Relaxed structures from a DFT study of Ca on Al's site next to Hf on Al's site in AlN (P63mc)

They can include metastable forms, forms that only their symmetry keeps from distorting, and reference structures, such as a clean host or a free molecule. Many lattices were held, and may come from another functional. Learned potentials proposed many of the starting structures, and made any amorphous part.

A supercell with the defect (78 Al, 1 Ca, 1 Hf and 80 N atoms), relaxed in r2SCAN:
160
Lattice="-12.4285 0 0 6.2142 -5.3817 9.9579 -1.5536 13.4542 0" pbc="T T T"
Al -3.11 1.804 0.014
Al -12.465 1.86 -0.001
Al -9.286 1.865 0.017
Al -10.874 4.498 0.006
Al -1.565 4.504 0.009
Al -12.424 7.165 0.003
Al -9.31 7.16 0.012
Al -6.211 7.181 0.017
Al -3.127 7.156 0.017
Al -7.757 9.858 0.005
Al -4.666 9.861 0
Al -9.251 12.548 0.014
Al -6.215 12.551 0.013
N -10.622 -0.747 1.825
N -1.806 -0.747 1.801
N -1.556 9.558 1.797
N -7.723 -0.901 1.9
N -4.71 -0.895 1.904
N -9.287 1.846 1.904
N -6.218 1.797 1.892
N -3.138 1.847 1.904
N 0 1.794 1.896
N -10.868 4.473 1.904
N -7.757 4.505 1.905
N -4.681 4.485 1.905
N -1.553 4.481 1.903
N -3.141 7.111 1.914
N 0.031 7.116 1.897
N -9.317 7.169 1.913
N -6.217 7.184 1.919
N -10.878 9.863 1.897
N -7.767 9.859 1.911
N -4.658 9.868 1.909
Al -7.759 0.898 2.485
Al -4.665 0.902 2.482
Al -1.603 0.933 2.485
Al -10.833 0.965 2.504
Al -9.303 3.615 2.496
Al -6.22 3.582 2.486
Al -3.12 3.612 2.489
Al -0.002 3.591 2.493
Al -10.861 6.256 2.496
Al -7.76 6.287 2.504
Al -4.686 6.26 2.507
Al -1.551 6.271 2.485
Al -3.116 8.903 2.483
Al 0.003 8.902 2.481
Al -9.322 8.962 2.494
Al -6.209 8.97 2.505
Ca -1.58 11.637 2.503
Al -10.806 11.663 2.504
Al -7.763 11.653 2.504
Al -4.71 11.687 2.486
N -9.322 -1.791 4.397
N -6.216 -1.791 4.397
N -3.105 -1.783 4.393
N -7.769 0.894 4.384
N -4.661 0.898 4.387
N -1.555 0.899 4.393
N 1.555 0.899 4.396
N -9.319 3.591 4.393
N -6.219 3.581 4.388
N -3.105 3.592 4.388
N -0.001 3.583 4.389
N -7.763 6.284 4.417
N -4.673 6.277 4.422
N -1.55 6.274 4.385
N 1.557 6.272 4.393
N -9.328 8.971 4.391
N -6.212 8.968 4.42
N -3.1 8.968 4.389
N -0.003 8.966 4.389
N 0 -1.796 4.724
Al -7.768 -0.894 4.987
Al -4.66 -0.893 4.982
Al -9.318 1.793 4.98
Al -6.215 1.785 4.974
Al -3.107 1.795 4.977
Al -0.003 1.789 4.985
Al -7.767 4.478 4.978
Al -4.661 4.468 4.967
Al -1.552 4.482 4.977
Al 1.55 4.479 4.976
Al -9.331 7.178 4.977
Al -6.217 7.178 5.013
Al -3.097 7.176 4.966
Al 0 7.173 4.974
Al -7.778 9.876 4.97
Al -4.64 9.881 4.968
Al 1.54 9.869 4.981
Al -1.566 -0.882 5.05
Al 1.566 -0.887 5.053
Al -1.55 9.847 5.052
N -6.23 -3.568 6.858
N -3.084 -3.569 6.866
N 0.002 -3.631 6.943
N 3.098 -3.582 6.879
N -7.77 -0.892 6.882
N -4.664 -0.896 6.881
N -1.582 -0.869 6.937
N 1.588 -0.876 6.939
N -6.216 1.782 6.872
N -3.107 1.793 6.877
N 0.001 1.793 6.885
N 3.106 1.788 6.872
N -7.772 4.468 6.876
N -4.655 4.457 6.856
N -1.552 4.481 6.877
N 1.548 4.478 6.866
N -9.337 7.181 6.874
N -3.091 7.176 6.86
N 0 7.174 6.867
N -6.218 7.176 6.98
Al 0.001 -1.793 7.416
Al -4.603 6.237 7.402
Al -6.213 9.046 7.403
Al -6.221 -1.775 7.467
Al -3.11 -1.776 7.487
Al 3.115 -1.791 7.492
Al -7.773 0.899 7.472
Al -4.658 0.897 7.468
Al -1.554 0.911 7.492
Al 1.555 0.905 7.492
Al -6.208 3.572 7.45
Al -3.097 3.575 7.467
Al 0 3.584 7.473
Al 3.089 3.57 7.456
Al -7.826 6.245 7.451
Al -1.541 6.274 7.463
Al 1.535 6.267 7.453
Al -3.11 8.959 7.482
Al 0.008 8.956 7.489
Al 3.1 8.983 7.452
N 4.666 -4.459 9.338
N -4.658 -4.29 9.294
N 3.061 3.544 9.337
N -6.193 3.576 9.336
N -4.502 6.183 9.293
N 1.509 6.258 9.333
N -1.571 -4.497 9.384
N 1.563 -4.493 9.385
N -3.096 -1.754 9.379
N -0.002 -1.799 9.354
N 3.11 -1.789 9.384
N -6.227 -1.75 9.366
N -4.653 0.901 9.367
N -1.542 0.91 9.386
N 1.541 0.893 9.384
N 4.653 0.909 9.373
N -3.081 3.558 9.369
N -0.001 3.582 9.372
N 4.521 6.194 9.376
N -1.526 6.266 9.358
Hf -6.176 7.202 9.815
Al 0.005 -3.583 9.948
Al 4.626 4.366 9.94
Al 2.997 7.204 9.943
Al -1.533 -0.881 9.954
Al 1.542 -0.902 9.954
Al -4.628 4.42 9.956
